Computed values

According to r2SCAN, BiC3Ti4 (R-3m) has a theoretical density of 6.91 g cm⁻³, an energy above the convex hull of competing phases of 67 meV per atom, a cohesive energy (E_coh) of 6.26 eV per atom and a density of states at the Fermi level of 0.47 per eV per atom.
According to r2SCAN, the (31-1) surface plane of CuInMg4 (C2/c) has a γ_surf of 0.75 J m⁻².
According to Boltzmann equation in r2SCAN, lithium thiophosphate (I-42m) has a wave-like tunneling fraction of the lattice thermal conductivity at 300 K from the Boltzmann transport equation with r2SCAN of 3.59 %, a ratio of maximum to minimum directional lattice thermal conductivity at 300 K from the Boltzmann transport equation with the r2SCAN functional of 1.09, a r2SCAN BTE phonon thermal conductivity κph in the direction of poorest heat conduction at 300 K of 5.50 W/(m·K), an average relative linewidth ⟨Γ/ω⟩ at 300 K from the r2SCAN phonon Boltzmann equation of 2.00 % and a directionally averaged lattice contribution to the thermal conductivity at 300 K (DFT, r2SCAN) of 5.8 W/(m·K).
At the PBE0 level, cesium zirconate (Cmcm) shows a ΔHf of -2.51 eV per atom.
According to r2SCAN, O20Sn7Zr3 (Cmmm) has an optical dielectric constant of 4.24, a lowest optical phonon frequency at Γ of 69 cm^-1, an ω_max(Γ) with LO–TO splitting of 764 cm^-1 and an average polar-mode frequency ⟨ω⟩ of 259 cm^-1.
At the anisotropic Eliashberg theory in r2SCAN level, hafnium diarsenide (Pnma) shows an anisotropic Migdal–Eliashberg critical temperature Tc calculated with r²SCAN of 0.0 K.
At the r2SCAN+rVV10 level, Ga2Mg2S4Te (P-3m1) shows a phonon mean free path at 50% cumulative lattice thermal conductivity at 300 K (BTE, r2SCAN) of 29.9 nm and a r2SCAN BTE 4ph share of heat-carrying phonon scattering at T = 300 K of 6.2 %.
According to Boltzmann equation in r2SCAN+rVV10, with Be's mass set to 65.4, CuBe2GaTe4 (I-42m) (temperature: 300, mass of: Be, mass: 65.4) has a relative coherence contribution to the lattice thermal conductivity at 300 K (BTE, r2SCAN, one element's mass changed) of 0.60 %, a relative weight of four-phonon processes in the scattering of heat-conducting phonons at 300 K after changing the mass of one atomic species (r2SCAN Boltzmann transport) of 11.7 %, a mean free path above which phonons carry half of the heat at 300 K (Boltzmann transport equation, r²SCAN, altered mass for one element) of 118.7 nm, a κL along a at 300 K (BTE, r2SCAN, one element's mass modified) of 18.05 W/(m·K), a κl,b (300 K, BTE, r2SCAN, mass substitution on one element) of 18.05 W/(m·K) and a κL along c at 300 K (r2SCAN BTE, mass of one atomic species changed) of 15.86 W/(m·K).
At the r2SCAN level, Mg4Pt2Ag (R-3m) shows a V/N of 18.0 Å³/atom.
At the strained cells' stresses (r2SCAN) level, NbNi2Pb2Sc (R3m) shows a longitudinal modulus CL as entered in AMSET of 206 GPa.
At the HSE06 with spin-orbit coupling level, strontium trisulfide (Aea2) shows an n-side electron DOS mass of 1.52 m₀ and a computed Eg^dir − Eg of 0.00 eV.
According to r2SCAN, CdS2Zn (P-4m2) has a lattice contribution to the thermal conductivity at 300 K, maximized over direction (Boltzmann equation, r2SCAN functional) of 14.33 W/(m·K).